LiSeAsS (010) surface (Cm), 7.9 Å film by TASK -> E_vac − E_CBM 4.2 eV